DFT results

In2AlBAs4 (110) surface (I-4)
functional: r2SCAN
surface energy: 0.7 J/m2

Cu2NiSi (112) surface (I-4m2), spin-paired calculation
functional: r2SCAN
surface energy: 1.4 J/m2

LiTl2In3F12 (0001) surface (R-3m)
functional: r2SCAN
surface energy: 0.2 J/m2

PtZn3 (I4/mmm), (114) surface
functional: r2SCAN
surface energy: 1.0 J/m2

Pt2Zr5N4 (01-14) surface (P-3m1)
functional: r2SCAN
surface energy: 1.4 J/m2

Be2GeSiN4 (Pc), (100) surface
functional: r2SCAN
surface energy: 2.3 J/m2

Pd4Au3Bi (I4/mmm), (116) surface
functional: r²SCAN+rVV10
surface energy: 1.4 J/m2

Ca2Zr3Ta4C8 (0001) surface (P-3m1)
functional: r2SCAN
surface energy: 0.7 J/m2

C54 TiGe2 (Fddd), (311) surface
functional: r²SCAN+rVV10
surface energy: 1.6 J/m2

Nb3I6F (010) surface (Cmce)
functional: r²SCAN+rVV10
surface energy: 0.1 J/m2

Li2Te·2H2O (110) surface (Cmmm)
functional: r²SCAN+rVV10
surface energy: 0.3 J/m2

Zr2AlN MAX phase (10-10) surface
functional: r2SCAN
surface energy: 1.6 J/m2